Computed values

According to PET-OMat-S (machine-learned potential), Sc2RuGeSi (space group C2/m, #12) has a formation enthalpy of -0.86 eV/atom.

At the HSE12 level, Al8Si (space group I4/mmm) shows a calculated band gap E_g of 0.00 eV.

According to r2SCAN+D3(BJ), the (100) surface of NbRhAu (space group I4mm) (8.4 Å film) has a vacuum work function of 4.37 eV.

At the DFT (PBEsol) level, a neutral Mo-on-Hg antisite in HgMoO4 (space group C2/c) (24-atom cell) (remark: doubtful: the moment doesn't fit the electron count, so bands are partly filled on this k-mesh) shows a calculated widest gap in the density of states around E_F of 1.548 eV and a calculated energy gap between occupied and unoccupied states of 0.000 eV.

At the HSE06+D3(BJ) level, Ga8TaTe7 (space group Pm, #6) (middle pair) (remark: doubtful: it includes the strain energy of another functional's geometry) shows a pairwise interaction energy ΔE_int (positive = repulsive) of -1.012 eV.

According to HSE06 hybrid DFT, the (100) surface of Sc2Ge (space group P4/nmm, #129) (10.1 Å film) (remark: doubtful: it includes the strain energy of another functional's geometry) has a surface energy σ of 1.39 J/m^2.

At the DFT (PBEsol) level, Hf3ZrSe4H8 (space group R3m, #160) (remark: doubtful: the gap is so narrow that the bands may be inverted) shows a directionally averaged hole effective mass (harmonic mean) of 0.049 m₀.

According to HSE06 hybrid DFT, the (11-20) surface of α-titanium(III) oxide (10.1 Å film) (remark: doubtful: this k-mesh is coarse for a metal) has an electron affinity (EA) of 3.31 eV.

At the PET-MAD-S 1.6 (machine-learned potential) level, YSc5N6 (space group P2/m) shows a shear modulus (VRH average) of 155.0 GPa, a Hill Young's modulus E_H of 362.7 GPa, a Voigt-Reuss-Hill Poisson ratio ν_VRH of 0.170, a speed of sound (longitudinal, polycrystalline) of 9.156 km s⁻¹, a transverse elastic wave velocity in the polycrystal of 5.774 km s⁻¹ and an elastic Debye temperature θ_D of 830.1 K.

At the HSE06 hybrid DFT level, Zn substituting for W in W2B (space group I4/mcm) (1 in 16) shows a N(E) within ~0.4 eV of E_F of 0.375 states/eV per atom.

According to DFT (PBEsol), the (100) surface of Ga4AlAs5 (space group I-4) (18.0 Å film) has a mean nearest-neighbour distance of 2.474 Å, a separation of the film's two opposite outermost atomic planes of 17.60 Å and a minimum nearest-neighbour distance of 2.428 Å.

According to DFT (PBEsol), the (001) surface of V10Mn (space group C2/m) (9.7 Å film) has a N(E) within ~0.2 eV of E_F of 1.416 states/eV per atom.

According to DFT (PBEsol), the (101) surface of TiPd3Zn2 (space group P4/mmm, #123) (11.0 Å film) has a surface energy σ of 1.93 J/m^2.

According to r2SCAN meta-GGA, K2AuI3Br2 (space group P-1, #2) has an energy relative to the composition-weighted average of K2AuI5 and K2AuBr5 in their C2/m forms of 0.273 meV/atom.

According to SevenNet-0 (machine-learned potential), a neutral Se-on-S antisite in Pb4SSe2Te (space group P2/m) (32-atom cell, from the pure elements) has an energy of formation of -0.18 eV.

According to HSE06 hybrid DFT, a neutral tungsten-on-tantalum antisite (WTa) (site 2 of 2) in Ta2W3MoN6 (space group Cm, #8) (36-atom cell, from the pure elements) (remark: doubtful: it includes the strain energy of another functional's geometry) has an energy of formation of 2.39 eV.